Computed values

Within PBEsol, B2Fe5Si (I4/mcm, #140) ([100] axis strained uniaxially by +1.6%) is found to have an average DOS within approximately ±0.4 eV of the Fermi level of 0.931 states/eV per atom, a spin polarization near the Fermi level of -41.08 %, a maximum local spin moment of 1.865 μB, an energy difference ΔE with respect to the unstrained lattice of 1.860 meV/atom and a σ_uniaxial (tensile > 0) of 3.755 GPa.